Relaxed structures from a DFT study of Cu on Zn's site at the perfect screw dislocation in ZnSe (F-43m)

They can include metastable forms and reference structures, such as a clean host or a free molecule. Learned potentials proposed many of the starting structures, and made any amorphous part.

The defect in the dipole's cell (CuSe288Zn287, charge +1, net moment 0.2 μB), relaxed in r2SCAN:
576
Lattice="21.2817 -19.6264 2.0022 20.5827 19.6264 -2.0039 0 0 16.0278" pbc="T T T"
Zn 30.059 10.23 -0.952
Se 13.789 9.344 -0.824
Zn 13.804 6.887 -0.7
Se 27.724 9.467 -0.74
Zn 16.106 10.159 -0.66
Se 16.104 12.612 -0.668
Se 20.758 9.394 -0.569
Zn 23.066 10.238 -0.591
Zn 25.376 13.525 -0.624
Se 18.458 6.095 -0.528
Se 25.414 6.187 -0.542
Zn 20.763 6.942 -0.492
Se 23.064 12.692 -0.546
Zn 18.412 13.445 -0.549
Zn 25.419 3.745 -0.363
Se 18.394 15.896 -0.412
Zn 20.691 16.747 -0.366
Se 23.138 2.877 -0.277
Zn 18.483 3.641 -0.34
Se 20.607 19.196 -0.094
Se 20.959 -0.43 0.059
Se 27.857 -0.371 0.142
Zn 16.347 0.347 0.056
Zn 23.236 0.437 0.055
Se 14.085 -0.511 0.156
Zn 21.038 -2.879 0.327
Se 5.659 2.922 0.314
Se 25.716 -3.639 0.422
Zn 14.107 -2.932 0.542
Zn 28.044 -2.849 0.529
Zn 35.863 3.541 0.459
Zn 7.929 3.801 0.589
Se 33.571 2.637 0.676
Se 7.963 6.229 0.716
Se 30.404 -6.927 0.795
Zn 11.805 -6.174 0.912
Se 11.802 -3.735 0.937
Zn 31.245 6.93 0.911
Se 10.296 9.399 0.947
Zn 32.736 -6.149 1.035
Se 32.738 -3.702 0.994
Se 31.23 9.385 1.014
Zn 10.309 6.942 1.054
Zn 12.623 10.182 1.148
Se 9.47 -6.941 1.165
Se 12.678 2.726 1.313
Se 14.968 6.052 1.336
Se 28.896 6.226 1.254
Zn 26.553 10.276 1.283
Zn 14.927 13.443 1.311
Zn 7.103 -2.854 1.433
Zn 35.038 -2.886 1.382
Zn 28.861 3.801 1.39
Se 17.274 9.35 1.358
Se 24.241 9.441 1.406
Zn 19.584 10.19 1.43
Se 26.556 12.728 1.356
Se 4.774 -3.643 1.541
Zn 14.979 3.584 1.524
Se 21.939 6.142 1.522
Zn 17.277 6.893 1.455
Zn 24.24 6.991 1.463
Se 19.581 12.645 1.454
Zn 21.888 13.487 1.47
Se 21.864 15.941 1.618
Se 35.044 -0.449 1.738
Se 19.672 2.833 1.695
Se 26.594 2.919 1.654
Zn 21.962 3.693 1.705
Se 6.888 -0.377 1.825
Zn 2.301 0.438 1.914
Zn 37.312 0.359 1.919
Zn 19.793 0.392 2.036
Se 17.518 -0.471 2.082
Se 24.409 -0.393 2.087
Zn 12.787 0.288 2.062
Zn 26.667 0.499 2.094
Se 20.018 -16.794 2.275
Zn 22.309 -15.932 2.264
Se 22.218 -3.685 2.349
Zn 8.992 0.635 2.255
Zn 4.485 3.746 2.33
Se 22.285 -13.484 2.446
Zn 17.569 -2.918 2.365
Zn 24.522 -2.845 2.392
Se 37.125 2.788 2.398
Zn 17.614 -12.751 2.515
Zn 24.587 -12.633 2.507
Zn 19.927 -9.441 2.536
Se 19.93 -6.985 2.512
Zn 22.236 -6.14 2.497
Se 15.277 -3.763 2.536
Se 15.303 -13.607 2.636
Se 17.619 -10.292 2.608
Se 24.59 -10.183 2.562
Se 26.907 -6.895 2.61
Zn 15.285 -6.207 2.639
Se 29.247 -3.628 2.59
Se 9.14 3.008 2.618
Zn 26.901 -9.348 2.685
Se 31.736 -0.445 2.698
Zn 32.453 3.616 2.742
Zn 12.975 -9.459 2.813
Zn 29.235 -6.091 2.763
Se 12.97 -7.011 2.885
Se 32.41 6.078 2.869
Zn 10.65 -2.856 2.968
Zn 31.587 -2.843 2.982
Se 33.897 -6.992 3.07
Se 11.477 6.089 3.104
Zn 30.059 10.23 3.054
Zn 8.303 -6.096 3.206
Se 10.782 -0.456 3.219
Zn 11.521 3.629 3.221
Se 13.788 9.346 3.18
Zn 13.804 6.889 3.305
Zn 27.716 7.025 3.278
Se 27.724 9.467 3.267
Zn 16.102 10.168 3.341
Se 16.096 12.624 3.327
Se 36.198 -3.728 3.406
Se 8.307 -3.632 3.378
Se 30.075 3.002 3.363
Se 20.758 9.395 3.438
Zn 23.066 10.238 3.416
Zn 25.376 13.525 3.384
Se 18.458 6.095 3.479
Se 25.414 6.186 3.465
Zn 20.763 6.942 3.515
Se 23.064 12.692 3.462
Zn 18.407 13.449 3.456
Zn 38.502 -2.914 3.599
Zn 3.585 -2.845 3.578
Se 16.19 2.782 3.58
Zn 25.419 3.743 3.644
Se 18.387 15.901 3.593
Zn 20.686 16.749 3.641
Zn 29.946 0.624 3.701
Se 23.138 2.876 3.729
Zn 18.483 3.641 3.666
Se 38.457 -0.47 3.9
Se 3.461 -0.394 3.886
Zn 33.741 0.313 3.867
Zn 40.732 0.397 3.939
Zn 5.717 0.5 3.879
Se 20.603 19.196 3.917
Se 20.961 -0.43 4.065
Se 27.84 -0.378 4.148
Zn 16.347 0.347 4.063
Zn 23.238 0.436 4.058
Se 23.484 -16.748 4.246
Se 14.085 -0.511 4.163
Zn 18.836 -15.979 4.31
Zn 21.039 -2.879 4.332
Se 5.659 2.921 4.322
Se 18.743 -3.728 4.378
Se 25.711 -3.642 4.429
Se 18.807 -13.53 4.496
Se 25.761 -13.438 4.511
Zn 21.112 -12.682 4.46
Se 21.107 -10.23 4.535
Se 23.414 -6.933 4.512
Zn 18.759 -6.18 4.513
Zn 14.107 -2.932 4.548
Zn 28.038 -2.854 4.535
Zn 35.911 3.586 4.454
Zn 16.456 -9.472 4.626
Zn 23.414 -9.387 4.558
Se 16.455 -7.02 4.632
Zn 25.725 -6.1 4.59
Zn 7.928 3.799 4.597
Zn 14.151 -12.747 4.669
Zn 28.064 -12.601 4.701
Se 28.072 -10.157 4.709
Se 33.609 2.73 4.662
Se 7.962 6.226 4.723
Se 14.141 -10.292 4.789
Se 30.4 -6.936 4.803
Zn 30.406 -9.392 4.919
Zn 11.805 -6.174 4.919
Se 11.802 -3.735 4.943
Zn 31.242 6.934 4.919
Zn 32.732 -6.167 5.049
Se 32.733 -3.727 5.013
Se 10.294 9.393 4.956
Se 31.23 9.388 5.021
Zn 10.309 6.938 5.062
Se 9.47 -6.941 5.171
Zn 12.623 10.173 5.158
Se 12.677 2.727 5.32
Se 14.967 6.053 5.342
Se 28.897 6.222 5.259
Zn 26.553 10.276 5.291
Zn 14.93 13.424 5.327
Zn 7.102 -2.855 5.441
Zn 35.036 -2.924 5.416
Zn 28.864 3.795 5.389
Se 17.271 9.353 5.359
Se 24.241 9.441 5.412
Zn 19.581 10.192 5.436
Se 26.557 12.728 5.363
Se 4.773 -3.643 5.549
Zn 14.979 3.585 5.53
Se 21.939 6.141 5.529
Zn 17.276 6.895 5.459
Zn 24.24 6.991 5.469
Se 19.577 12.647 5.459
Zn 21.885 13.488 5.476
Se 21.86 15.942 5.625
Se 19.672 2.833 5.701
Se 26.595 2.919 5.66
Zn 21.962 3.692 5.712
Se 35.016 -0.504 5.792
Se 6.885 -0.378 5.835
Zn 2.297 0.438 5.923
Zn 37.278 0.352 5.921
Zn 19.794 0.392 6.042
Se 17.519 -0.471 6.088
Se 24.402 -0.394 6.094
Zn 12.787 0.288 6.069
Zn 26.659 0.497 6.1
Se 20.022 -16.79 6.282
Zn 22.312 -15.931 6.271
Zn 8.988 0.633 6.266
Zn 4.484 3.745 6.338
Se 22.216 -3.684 6.357
Zn 17.57 -2.917 6.372
Zn 24.519 -2.846 6.399
Se 37.123 2.783 6.402
Se 22.287 -13.483 6.452
Zn 17.628 -12.733 6.522
Zn 24.588 -12.634 6.514
Zn 19.933 -9.434 6.543
Se 19.931 -6.98 6.519
Zn 22.236 -6.138 6.504
Se 15.278 -3.762 6.543
Se 15.319 -13.575 6.641
Se 17.625 -10.278 6.615
Se 24.589 -10.183 6.569
Se 26.905 -6.897 6.617
Zn 15.286 -6.207 6.646
Se 29.239 -3.632 6.597
Se 9.138 3.007 6.627
Zn 26.901 -9.35 6.692
Se 31.714 -0.448 6.72
Zn 12.976 -9.458 6.82
Zn 29.232 -6.095 6.769
Zn 32.452 3.628 6.763
Se 12.971 -7.009 6.892
Se 32.412 6.086 6.877
Zn 10.651 -2.857 6.975
Zn 31.579 -2.849 6.988
Se 33.898 -7.004 7.081
Se 11.476 6.087 7.113
Zn 30.059 10.231 7.062
Zn 8.303 -6.097 7.213
Se 10.781 -0.456 7.226
Zn 11.52 3.627 7.229
Se 13.788 9.341 7.189
Zn 13.803 6.885 7.313
Zn 27.718 7.023 7.283
Se 27.725 9.466 7.273
Se 16.101 12.609 7.339
Se 36.204 -3.756 7.429
Se 8.308 -3.633 7.384
Se 30.075 3.004 7.369
Se 20.757 9.395 7.443
Zn 16.104 10.157 7.35
Zn 23.066 10.237 7.422
Zn 25.376 13.524 7.39
Se 18.457 6.095 7.484
Se 25.414 6.186 7.472
Zn 20.762 6.942 7.521
Se 23.064 12.691 7.466
Zn 18.407 13.447 7.465
Zn 38.497 -2.917 7.61
Zn 3.582 -2.846 7.585
Se 16.19 2.782 7.587
Se 18.386 15.9 7.603
Zn 20.683 16.748 7.649
Zn 29.931 0.629 7.72
Se 23.138 2.877 7.736
Zn 18.483 3.642 7.672
Zn 25.419 3.744 7.651
Se 38.44 -0.471 7.905
Se 3.453 -0.395 7.898
Zn 33.711 0.291 7.909
Zn 40.717 0.393 7.948
Zn 5.711 0.498 7.888
Se 20.585 19.195 7.931
Se 20.959 -0.43 8.072
Zn 16.347 0.346 8.07
Zn 23.235 0.436 8.066
Se 14.085 -0.511 8.169
Se 27.828 -0.379 8.156
Se 23.484 -16.748 8.254
Zn 18.834 -15.983 8.317
Zn 21.039 -2.878 8.341
Se 5.656 2.921 8.33
Se 18.743 -3.727 8.386
Se 25.707 -3.643 8.436
Se 18.809 -13.532 8.503
Se 25.761 -13.439 8.518
Zn 21.112 -12.683 8.467
Se 21.107 -10.23 8.542
Se 23.413 -6.933 8.52
Zn 18.76 -6.178 8.521
Zn 28.034 -2.855 8.541
Zn 35.911 3.583 8.457
Zn 16.457 -9.468 8.634
Zn 23.415 -9.387 8.566
Se 16.455 -7.017 8.639
Zn 25.724 -6.101 8.597
Zn 14.108 -2.932 8.555
Zn 7.926 3.798 8.605
Zn 14.155 -12.741 8.677
Zn 28.064 -12.603 8.709
Se 28.071 -10.159 8.716
Se 33.61 2.721 8.668
Se 7.96 6.225 8.731
Se 14.142 -10.287 8.797
Se 30.398 -6.939 8.81
Zn 30.405 -9.394 8.926
Zn 11.806 -6.174 8.926
Zn 31.243 6.935 8.927
Se 11.803 -3.735 8.951
Se 32.73 -3.732 9.018
Se 10.293 9.393 8.964
Se 31.23 9.389 9.03
Zn 32.732 -6.172 9.055
Zn 10.307 6.937 9.07
Se 9.47 -6.941 9.178
Zn 12.622 10.171 9.165
Se 12.677 2.725 9.328
Se 14.967 6.051 9.35
Se 28.897 6.224 9.267
Zn 26.554 10.275 9.297
Zn 14.932 13.412 9.335
Zn 7.104 -2.856 9.447
Zn 35.033 -2.932 9.425
Zn 28.864 3.797 9.396
Se 17.274 9.348 9.369
Se 24.241 9.441 9.419
Zn 19.583 10.189 9.443
Se 26.556 12.727 9.37
Zn 14.979 3.583 9.537
Se 21.939 6.141 9.536
Zn 17.277 6.891 9.467
Zn 24.24 6.991 9.476
Se 19.58 12.644 9.465
Zn 21.887 13.486 9.482
Se 4.774 -3.644 9.554
Se 21.865 15.94 9.629
Se 19.672 2.834 9.708
Se 26.595 2.92 9.668
Zn 21.962 3.693 9.718
Se 35.007 -0.514 9.83
Se 6.888 -0.379 9.839
Zn 37.268 0.346 9.931
Zn 2.283 0.436 9.934
Zn 19.794 0.393 10.05
Se 17.518 -0.47 10.096
Se 24.399 -0.394 10.103
Zn 12.787 0.287 10.076
Zn 26.654 0.5 10.109
Se 20.019 -16.793 10.29
Zn 22.309 -15.932 10.279
Zn 8.991 0.633 10.27
Zn 4.479 3.744 10.346
Se 22.216 -3.684 10.365
Zn 17.57 -2.917 10.379
Zn 24.519 -2.845 10.407
Se 37.12 2.779 10.408
Se 22.286 -13.484 10.46
Zn 17.628 -12.734 10.527
Zn 24.587 -12.634 10.521
Se 19.931 -6.981 10.526
Zn 22.237 -6.138 10.512
Se 15.319 -13.578 10.647
Se 17.626 -10.279 10.622
Se 24.589 -10.184 10.576
Zn 19.933 -9.435 10.55
Se 26.903 -6.898 10.624
Se 15.278 -3.761 10.55
Se 29.235 -3.633 10.603
Se 9.139 3.007 10.633
Zn 26.9 -9.351 10.699
Zn 15.286 -6.206 10.654
Se 31.699 -0.451 10.713
Zn 12.977 -9.457 10.828
Zn 29.23 -6.096 10.774
Zn 32.454 3.622 10.77
Se 12.971 -7.008 10.9
Se 32.413 6.08 10.884
Zn 10.651 -2.858 10.982
Zn 31.574 -2.851 10.987
Se 33.897 -7.006 11.09
Se 11.476 6.087 11.12
Zn 30.061 10.228 11.071
Zn 8.304 -6.098 11.221
Se 10.782 -0.457 11.233
Zn 11.521 3.627 11.236
Se 13.789 9.341 11.197
Zn 13.803 6.885 11.321
Zn 27.717 7.025 11.29
Se 27.725 9.467 11.28
Se 16.104 12.607 11.35
Se 36.207 -3.769 11.434
Se 8.308 -3.634 11.391
Se 30.075 3.005 11.376
Zn 16.106 10.155 11.359
Zn 23.066 10.237 11.429
Zn 25.377 13.524 11.397
Se 18.458 6.094 11.493
Se 25.415 6.186 11.479
Zn 20.762 6.941 11.528
Se 20.758 9.394 11.451
Se 23.064 12.692 11.474
Zn 18.411 13.443 11.47
Zn 38.496 -2.921 11.621
Zn 3.586 -2.847 11.59
Se 16.19 2.782 11.595
Se 18.394 15.895 11.606
Zn 29.929 0.631 11.731
Se 23.138 2.877 11.744
Zn 18.483 3.641 11.68
Zn 25.419 3.744 11.658
Zn 20.691 16.745 11.654
Se 38.406 -0.476 11.932
Se 3.459 -0.396 11.897
Zn 33.68 0.278 11.932
Zn 5.716 0.499 11.891
Se 20.603 19.193 11.923
Zn 40.693 0.389 11.965
Se 20.959 -0.429 12.081
Zn 16.347 0.347 12.077
Zn 23.236 0.437 12.076
Se 14.085 -0.511 12.177
Se 27.826 -0.377 12.164
Se 23.478 -16.75 12.264
Zn 18.83 -15.985 12.324
Zn 21.039 -2.878 12.348
Se 5.658 2.921 12.336
Se 18.743 -3.727 12.393
Se 25.71 -3.642 12.444
Se 18.807 -13.534 12.51
Se 25.758 -13.439 12.527
Zn 21.111 -12.684 12.474
Se 21.108 -10.231 12.55
Se 23.415 -6.933 12.527
Zn 18.76 -6.178 12.529
Zn 28.036 -2.85 12.55
Zn 35.908 3.574 12.463
Zn 16.457 -9.47 12.641
Zn 23.415 -9.387 12.573
Se 16.455 -7.019 12.647
Zn 25.726 -6.099 12.605
Zn 14.107 -2.932 12.563
Zn 7.927 3.799 12.611
Zn 14.156 -12.745 12.683
Zn 28.062 -12.602 12.716
Se 28.07 -10.158 12.724
Se 33.608 2.709 12.676
Se 7.962 6.227 12.737
Se 14.142 -10.291 12.804
Se 30.396 -6.937 12.817
Zn 30.403 -9.393 12.933
Zn 11.805 -6.174 12.934
Zn 31.248 6.924 12.938
Se 11.802 -3.736 12.958
Se 32.724 -3.733 13.022
Se 10.294 9.396 12.97
Se 31.232 9.381 13.039
Zn 32.729 -6.174 13.063
Zn 10.308 6.939 13.076
Se 9.471 -6.943 13.187
Zn 12.623 10.174 13.172
Se 12.677 2.726 13.335
Se 28.897 6.227 13.274
Zn 26.553 10.276 13.304
Zn 14.936 13.414 13.344
Zn 35.034 -2.966 13.428
Zn 28.86 3.802 13.4
Se 14.968 6.052 13.357
Se 17.274 9.349 13.379
Se 24.241 9.441 13.426
Se 26.556 12.728 13.377
Zn 7.104 -2.855 13.453
Zn 14.979 3.584 13.545
Se 21.939 6.142 13.543
Zn 17.277 6.892 13.475
Zn 24.24 6.991 13.483
Zn 19.584 10.189 13.451
Se 19.581 12.644 13.474
Zn 21.888 13.486 13.49
Se 4.775 -3.644 13.561
Se 21.866 15.941 13.638
Se 19.672 2.834 13.716
Se 26.594 2.92 13.675
Zn 21.962 3.693 13.726
Se 6.888 -0.378 13.844
Se 34.964 -0.552 13.869
Zn 2.297 0.438 13.932
Zn 37.242 0.341 13.977
Se 17.518 -0.471 14.103
Se 24.405 -0.393 14.113
Zn 12.787 0.288 14.083
Zn 19.793 0.392 14.057
Zn 26.662 0.499 14.123
Se 20.008 -16.797 14.301
Zn 22.301 -15.935 14.288
Zn 8.991 0.634 14.276
Se 22.218 -3.684 14.372
Zn 17.569 -2.918 14.387
Zn 24.52 -2.844 14.415
Se 37.098 2.77 14.426
Zn 4.483 3.746 14.351
Se 22.283 -13.486 14.468
Zn 17.625 -12.739 14.534
Zn 24.585 -12.633 14.529
Se 19.931 -6.982 14.533
Zn 22.237 -6.138 14.518
Se 17.625 -10.283 14.629
Se 24.591 -10.181 14.584
Zn 19.932 -9.436 14.557
Se 26.913 -6.888 14.631
Se 15.277 -3.763 14.558
Se 29.257 -3.608 14.609
Se 9.14 3.008 14.639
Se 15.317 -13.586 14.654
Zn 26.903 -9.343 14.707
Zn 15.285 -6.208 14.661
Se 31.739 -0.392 14.665
Zn 12.976 -9.461 14.835
Zn 29.242 -6.079 14.783
Zn 32.458 3.591 14.792
Se 12.971 -7.012 14.908
Se 32.416 6.059 14.896
Zn 10.65 -2.857 14.989
Zn 31.603 -2.803 14.99
Se 33.899 -7.001 15.096
Se 11.477 6.089 15.126
Zn 8.303 -6.097 15.227
Se 10.781 -0.456 15.24
Zn 11.521 3.628 15.242
Zn 27.717 7.024 15.298
Se 36.215 -3.766 15.444
Se 8.307 -3.633 15.398
Se 30.068 3.021 15.384
Zn 38.508 -2.924 15.622
Zn 3.587 -2.846 15.598
Se 16.19 2.782 15.602
Zn 29.958 0.648 15.718
Se 38.46 -0.478 15.918
Se 3.461 -0.394 15.904
Cu 33.709 0.218 15.892
Zn 5.717 0.5 15.898
Zn 40.734 0.394 15.956
Se 23.482 -16.749 16.267
Zn 18.816 -15.995 16.337
Se 18.742 -3.728 16.4
Se 18.8 -13.542 16.518
Se 25.761 -13.437 16.532
Zn 21.105 -12.688 16.482
Se 23.416 -6.933 16.533
Zn 18.759 -6.18 16.535
Se 21.105 -10.234 16.557
Zn 16.456 -9.474 16.647
Zn 23.413 -9.388 16.58
Zn 25.727 -6.098 16.611
Zn 14.153 -12.753 16.691
Zn 28.064 -12.598 16.722
Se 28.074 -10.153 16.73
Se 16.454 -7.022 16.654
Se 14.141 -10.297 16.812
Zn 30.408 -9.385 16.939
